Ca2SiTe2Se2 (Cmmm); r2SCAN meta-GGA; incompressibility 35 GPa
MoGaO4 (I41md); r2SCAN meta-GGA; length of lattice vector a 6.400 Å; c-axis lattice parameter 6.215 Å; ρ_calc 5.993 g/cm³; mean nearest-neighbour (NN) spacing 1.902 Å; shortest interatomic distance d_min 1.887 Å
nickel(IV) oxide (NiO2) (P63mc), isolated sheet, 1L nanosheet; HSEsol; valence band maximum below the vacuum level 9.89 eV
Cr3Si-type PtNb3; PBEsol+U; electronic density of states near the Fermi level (within about 0.4 eV) 1.097 states/eV per atom